Calculated properties

La1 Mn2 Ni3 (Cmmm, No. 65)
functional: r2SCAN
energy of formation: -0.21 eV/atom

NiTiSiO5 (P-1)
functional: r2SCAN+U
energy of formation: -2.68 eV/atom

Ge4 Mo1 P4 (P-1, No. 2)
functional: r2SCAN+rVV10
energy of formation: -0.11 eV/atom

Mg3 O5 Te1 (P-1, No. 2)
functional: r2SCAN+rVV10
volume: 12.6 Å³/atom

Bi2 Ni1 S5 (P-1, No. 2)
functional: r2SCAN+rVV10
energy of formation: -0.37 eV/atom

Fe1 Ga2 Rh1 (I4/mmm, No. 139)
functional: r2SCAN
shear modulus: 60 GPa
Young's modulus: 161 GPa

SnTa2O6 (C2/c), (100) surface
functional: r2SCAN
ionization energy: 5.40 eV

Fe6 O19 Ta4 (P-31m, No. 162)
functional: r2SCAN
largest atomic moment: 3.66 μB
magnetisation: 0.00 T
lead of parallel spins over the best other order: -310 meV per magnetic atom

Sc1 Se3 Y1 (Pnma, No. 62), spin-unpolarized
functional: r2SCAN+rVV10
calculated least direct gap: 1.76 eV

ilmenite-type CuVO3 (R-3, No. 148)
functional: r2SCAN
volume: 9.9 Å³/atom

chromium phosphide (CrP) (Pnma, No. 62)
functional: r2SCAN+rVV10
density: 5.02 g/cm³
cohesive energy: 4.23 eV/atom
states at Fermi level: 0.188 per eV per atom
experiment: density 5.49 g/cm³ (theoretical density)

Al1 B3 Mo2 O9 (P-3c1, No. 165), double counting: following, bands: r2scan, kelvin: 600
functional: r2SCAN+DMFT at 600 K, paramagnetic
paramagnet's largest lasting local moment along one axis by DMFT: 2.87 μB

Mg7NiO8 (P4/mmm)
functional: r2SCAN+DMFT at 600 K, paramagnetic
largest instantaneous local moment along one axis by DMFT: 1.91 μB
paramagnet's largest lasting local moment along one axis by DMFT: 1.88 μB
gap of the paramagnet by DMFT: 5.4 eV

CrRhSn2 (P-3m1)
functional: r2SCAN
largest atomic moment: 3.03 μB
magnetisation: 0.00 T
size of the spin polarisation at Fermi level: 0.00 %

spinel Cu2GeO4 (I41/amd, No. 141)
functional: r2SCAN+U+rVV10
calculated least direct gap: 2.38 eV

As4 Ni3 Ti2 (C2/m, No. 12)
functional: r2SCAN+rVV10
volume: 15.2 Å³/atom